Simulation summary

Task: estimate the optB86b-vdW result for a (100)-oriented Rh$_3$Al surface (space group I4/mmm, no. 139) (7.6 Å thick film) (remark: doubtful: it includes the strain energy of another functional's geometry).
Answer: surface energy per unit area 2.60 J/m²

Q: What does WC give for the (11-20) surface of CaHfN2 (space group R-3m) (11.4 Å film)?
A: The IP is 2.71 eV.

Q: What does rev-vdW-DF2 give for a (11-20)-oriented Li$_2$TiN$_2$ surface (space group P-3m1, no. 164) (4.6 Å thick film)?
A: The IP is 4.00 eV.

Task: estimate the PBEsol result for Ta substituting for Hf in Hf4RuRh3 (space group I4/mmm) (1 in 16).
Answer: substitutional energy 1.18 eV

Q: What does TASK give for SrMgGe$_3$ (space group Cmcm, no. 63)?
A: The density of states within about 0.2 eV of the Fermi energy is 0.255 states/eV per atom.

Q: What does HISS give for a Sn-on-Sb substitution (site 1 of 3) in Ba$_2$AgZn$_3$Sb$_4$ (space group C222, no. 21) (on 1 of 12 sublattice sites)?
A: The density of states within about 0.4 eV of the Fermi energy is 0.183 states/eV per atom.

Task: estimate the PBEsol result for neutral interstitial H in Hf$_2$TiSnS$_8$ (space group P3m1, no. 156) (relative to the pure elements, supercell of 36 atoms) (remark: doubtful: it includes the strain energy of another functional's geometry).
Answer: E$_{form}$ 0.59 eV

Task: estimate the PBEsol result for a neutral vacant As site in Ba$_4$As (space group I4/m, no. 87) (25-site supercell).
Answer: density of states within about 0.4 eV of the Fermi energy 1.228 states/eV per atom

Q: What does HSEsol give for a two-dimensional (2D) nanosheet of W$_2$S$_3$Se (space group P2$_1$/m, no. 11) (2L)?
A: The conduction band minimum below the vacuum level is 3.56 eV.

Q: What does OFR2 give for Pb$_2$CdO$_2$I$_2$ (space group C2/m, no. 12)?
A: The hole effective mass (harmonic mean over directions) is 1.119 m_0.

Task: estimate the PBEsol result for V$_5$Al (space group Cmmm, no. 65).
Answer: density of states within about 0.4 eV of the Fermi energy 1.073 states/eV per atom, G$_{VRH}$ 63.82 GPa, E$_{VRH}$ 171.1 GPa, polycrystalline Poisson's ratio ν (Hill average) 0.340, polycrystalline longitudinal sound velocity 6.706 km s⁻¹ and isotropic aggregate V$_S$ 3.299 km s⁻¹

Task: estimate the r2SCAN result for AuCd-type NbPt.
Answer: density of states within about 0.2 eV of the Fermi energy 0.823 states/eV per atom and mean magnitude of the group velocity on the Fermi surface 4.228 10⁵ m/s

Task: estimate the PBEsol result for MnRuIr4 (space group P2/m).
Answer: mean separation ⟨d⟩ between iridium and its 12 closest neighbors 2.684 Å and mean separation ⟨d⟩ between ruthenium and its 12 closest neighbors 2.653 Å

Q: What does HSE06 give for a Pb-on-Ca substitution in BaCaS$_2$ (space group P6$_3$/mmc, no. 194) (on 1 of 8 sublattice sites) (remark: doubtful: it includes the strain energy of another functional's geometry)?
A: The substitutional energy is 3.47 eV.

Q: What does PBEsol give for a Sn-on-vanadium substitution in beta-BaV$_2$P$_4$O$_{14}$ (on 1 of 4 sublattice sites)?
A: The total magnetic moment per cell is 7 μB and the largest local magnetic moment (spin contribution) is 1.862 μB.

Task: estimate the PBEsol result for Sr$_3$Pb$_2$Nb$_4$O$_{15}$ (space group P3m1, no. 156).
Answer: volume 13.2 Å³ per atom

Q: What does r2SCAN give for VCuAl (space group I4mm, no. 107)?
A: The density of states within about 0.4 eV of the Fermi energy is 0.515 states/eV per atom.

Task: estimate the r2SCAN+rVV10 result for a neutral vacant Al site in V$_3$Mn$_2$Al$_2$ (space group R-3m, no. 166) (28-site supercell) (remark: doubtful).
Answer: density of states within about 0.4 eV of the Fermi energy 0.617 states/eV per atom and largest local magnetic moment (spin contribution) 3.087 μB

Q: What does MS-B86bl give for Sc$_5$Ir$_3$ (space group P6$_3$/mcm, no. 193)?
A: The density of states within about 0.4 eV of the Fermi energy is 0.751 states/eV per atom.

Q: What does PBEsol give for Tl$_2$HfCl$_4$IBr (space group Cm, no. 8)?
A: The average Br nearest-neighbor distance is 2.599 Å and the average I nearest-neighbor distance is 2.879 Å.

Q: What does PBEsol give for a (100)-oriented Mn$_4$CuO$_8$ surface (space group C2/m, no. 12) (11.3 Å thick film)?
A: The surface energy per unit area is 1.23 J/m².

Q: What does HSE06 give for BaSr$_3$O$_3$ (space group R3m, no. 160) (remark: doubtful: it includes the strain energy of another functional's geometry)?
A: The ΔE$_{mix}$ vs. P-43m Ba$_4$O$_3$ and P-43m Sr$_4$O$_3$ is 8.507 meV/atom.

Q: What does r2SCAN give for a neutral vacant Ni site (site 3 of 7) in CoNi$_7$Ge$_4$ (space group Pm, no. 6) (24-site supercell)?
A: The density of states within about 0.4 eV of the Fermi energy is 0.494 states/eV per atom.

Task: estimate the r2SCAN result for the (001) surface of Rb2SrSnTe4 (space group I-42m) (8.0 Å film).
Answer: theoretical band gap 1.48 eV